{"compound": "AgAuS4", "space_group": "No. 13", "method": "DFT-r2SCAN", "cell parameter a [Å]": 8.049, "cell length b [Å]": 4.243, "unit-cell edge length c [Å]": 8.654}
{"compound": "Pd12ZrSc3", "space_group": "No. 123", "system": "substitutional tantalum on the scandium site (Ta_Sc) (site 2 of 2), 1-in-6 replacement", "method": "BEEF-vdW", "remark": "doubtful: it includes the strain energy of another functional's geometry", "substitutional energy [eV]": 1.23}
{"compound": "ZnTe", "space_group": "Pmmn", "system": "(001) surface, 8.6 Å film", "method": "MACE-MPA-0+D3(BJ) (machine-learned potential)", "surface energy σ [J/m^2]": 0.82, "experimental value": "ZnTe (F-43m): surface energy = 0.56 J/m² ((110) face, fracture energy, fracture experiments)"}
{"compound": "V5O12", "space_group": "No. 1", "system": "neutral interstitial lithium (Li_i), supercell size: 34 atoms, chemical potential limit: O-rich", "method": "SCAN+rVV10", "remark": "doubtful: it includes the strain energy of another functional's geometry", "defect formation enthalpy ΔHf [eV]": -3.69}
{"compound": "titanium mononitride", "method": "HSE12s", "N(E) within ~0.4 eV of EF [states/eV per atom]": 0.323}
{"compound": "Co3Si", "space_group": "P63/mmc", "system": "Mo substituting for Si, 1 in 6", "method": "DFT-PBEsol", "N(E) within ~0.4 eV of EF [states/eV per atom]": 1.299}
{"compound": "Ga6InP4As3", "space_group": "No. 8", "method": "DFT-HSE06", "calculated maximum bandgap in the neighbourhood of the Fermi energy [eV]": 1.677, "calculated occupied-unoccupied gap [eV]": 1.677}
{"compound": "SnPbS2", "space_group": "No. 14", "system": "2D form, number of layers: 3", "method": "DFT-r2SCAN", "ionization energy [eV]": 4.54}